Simulation summary

crystal, space group, system, method, remark, result, measured
RbKBrI, P4/mmm, "neutral Rb vacancy defect, 32-atom supercell, elemental reference states", r²SCAN, doubtful: it includes the strain energy of another functional's geometry, ΔE_f 5.1 eV, -
MgYRh4Sb2, R-3m, "(11-20)-oriented surface, 11.1 Å thick film", HSE06, doubtful: it includes the strain energy of another functional's geometry, surface energy per unit area 1.2 J m⁻², -
pseudobrookite-type FeTi2O5, -, "(001)-oriented surface, 10.0 Å thick film", PBEsol, -, surface energy per unit area 1.1 J m⁻², -
RuAl2, I4/mmm, -, revTPSS, -, volume per atom 14 Å3/atom, -
Mg2TiIn3S8, R-3m, "Ca substitutional on Mg, 1 in every 4 substituted", WC, -, density of electronic states g(E) within roughly 0.4 eV on either side of the Fermi level 0.278 states/eV per atom; spin polarization around the Fermi energy 69.07 %; M_tot per cell 1.875 Bohr magnetons; largest single-site spin moment (m_max) 0.743 Bohr magnetons, -
Pd2Al, Pnma, "(001) surface, 11.7 Å film", HSE06, -, computed energy band gap 0.0 eV, -
NbNi2Si2, I4/mmm, "Co substitutional on Ni, 1 in every 10 substituted", r²SCAN, -, ΔE_sub 0.3 eV, -
LaZn4, Cmcm, "(110)-oriented surface, 10.6 Å thick film", PBEsol, -, density of electronic states g(E) within roughly 0.2 eV on either side of the Fermi level 0.672 states/eV per atom, -
La4Ag3Zn, P4/mmm, "Au substituting for Zn, 1 in 4", mBEEF, -, density of electronic states g(E) within roughly 0.4 eV on either side of the Fermi level 0.890 states/eV per atom, -
WTi2VC4, -, "(11-20)-oriented film, approximately 8 Å thick, with Ta on the outermost Ti sites", SOGGA, -, WF 4.3 eV, -
PbSnCdSe3, C2, -, HSEsol, -, computed energy band gap 0.3 eV, -
Sr3PdSn3Bi2, P31m, "neutral Sn antisite on the Bi site, 27-atom supercell, elemental reference states", SevenNet-l3i5 (machine-learned potential), -, ΔE_f 0.3 eV, -
KGeVCl6, P312, "(11-20)-oriented surface, 13.0 Å thick film", HSE06, -, computed energy band gap 2.4 eV, -
chalcopyrite ZnGeAs2, -, "Ni substitutional on Zn, 10% Ni doping", PBEsol, -, computed electronic gap between occupied and empty levels 0.000 eV, -
Pt5Al, C2/m, "(100)-oriented surface, 17.2 Å thick film", HSE06, doubtful: it includes the strain energy of another functional's geometry, surface energy per unit area 1.6 J m⁻², -
Pd2AgCu3, P4/mmm, "(101)-oriented surface, 11.4 Å thick film", r2SCAN+rVV10+SOC, -, density of electronic states g(E) within roughly 0.2 eV on either side of the Fermi level 0.275 states/eV per atom, -
CaH4SeO6, C2/c, "neutral H vacancy defect (site 1 of 2), 24 atoms per supercell", PBEsol+SOC, -, M_tot per cell 1 Bohr magnetons; largest single-site spin moment (m_max) 0.683 Bohr magnetons; maximum on-site orbital magnetic moment (absolute value) 0.012 Bohr magnetons, -
Zr2N2O, Immm, "vanadium substitutional on Zr, +3% biaxial strain in the (100) plane (indexed on the ordered cell), 10% V doping", HSE06, -, computed electronic gap between occupied and empty levels 2.559 eV; M_tot per cell 1 Bohr magnetons; largest single-site spin moment (m_max) 0.734 Bohr magnetons, -
Ca2LaRuO6, Pc, "Na substitutional on Ca (6-fold site), 1 in every 8 substituted", HSE06, not the ground state, computed electronic gap between occupied and empty levels 1.020 eV; M_tot per cell 11 Bohr magnetons; largest single-site spin moment (m_max) 1.863 Bohr magnetons, -
K2MgGeS4, I-42m, "(100) surface, 3.8 Å film", SevenNet-l3i5 (machine-learned potential), -, surface energy per unit area 0.2 J m⁻², -
AlSiCN, P3m1, -, PBEsol, -, computed lowest direct bandgap 4.097 eV, -
YMnRuC2, I-4m2, "Co substitutional on Ru, 1 in every 5 substituted", PBEsol, -, cell parameter a 3.571 angstrom; cell parameter along the c axis 9.531 angstrom; avg. dopant–NN distance (4 neighbors) 1.908 angstrom; relative change in mean atomic volume -2.272 %, -
La5Zn4Al, P4/mmm, -, HSE06, doubtful: it includes the strain energy of another functional's geometry, formation energy per atom -0.4 eV/atom, -
Au2Ag, Pnma, "neutral Au vacancy (site 2 of 2), 24-atom cell, Au-rich", r²SCAN, -, ΔE_f 0.7 eV, -
SnZnO2, Pm, "(010)-oriented surface, 8.5 Å thick film", r²SCAN, -, surface energy per unit area 0.7 J m⁻², -
Mg6RhIn2, P31m, "Cd substitutional on In, 1 in every 12 substituted", PBEsol, doubtful, density of electronic states g(E) within roughly 0.4 eV on either side of the Fermi level 0.376 states/eV per atom, -
wurtzite MgTe, P63mc, "Mo substituting for Mg, 1 in 24", HSE06, doubtful, computed widest gap in the density of states around E_F 1.305 eV, "undoped MgTe (β, wurtzite, P63mc): band gap = 3.49 eV (direct)"
RhAu8, I4/mmm, "(100)-oriented surface, 8.6 Å thick film", vdW-DF3-opt1, -, WF 5.4 eV, -
Zr2VS4Te2, -, "Cl substitutional on Te (next to 2 V and 1 Zr) in a sheet, 1 in every 6 substituted", r²SCAN, -, density of electronic states g(E) within roughly 0.4 eV on either side of the Fermi level 0.267 states/eV per atom; spin polarization around the Fermi energy 75.66 %; M_tot per cell 4.667 Bohr magnetons; largest single-site spin moment (m_max) 1.584 Bohr magnetons, -
CsLaIn2I6, R3, "Cd substitutional on In (site 1 of 2), 12.5% Cd doping", r²SCAN, -, cell parameter a 8.712 angstrom; cell parameter along the c axis 23.18 angstrom; avg. dopant–NN distance (6 neighbors) 3.329 angstrom; relative change in mean atomic volume -1.623 %, -
YScO3, R3, "Ti substituting for Sc (site 2 of 2), 1 in 8", PBE0, -, computed electronic gap between occupied and empty levels 3.490 eV; M_tot per cell 1 Bohr magnetons; largest single-site spin moment (m_max) 0.740 Bohr magnetons, -
CrCo5Ga4, P4/mmm, "(110)-oriented surface, 8.0 Å thick film", PBEsol, -, WF 4.9 eV, -